{"compound": "the gas-phase dissociative electron attachment e⁻ + BH(iPr)2 → BH(iPr)⁻ + iPr", "method": "PBE0-D3(BJ)//ωB97X-D3(BJ)", "remark": "not checked against measurements; a ground state's spin is unsure", "thermochemical threshold energy at 0 K [eV]": 3.94}